Computed values

According to PW6B95-D3(BJ)//ωB97X-D3(BJ), WH(CH<sub>3</sub>)<sub>5</sub> + H<sub>2</sub> → WH<sub>2</sub>(CH<sub>3</sub>)<sub>4</sub> + CH<sub>4</sub> (gas-phase protonolysis) (remark: the same calculation in ωB97M-V missed its lab check on activation energies) has an enthalpic barrier at 298 K from infinitely separated reactants along the singlet reaction path of 31.1 kJ mol⁻¹.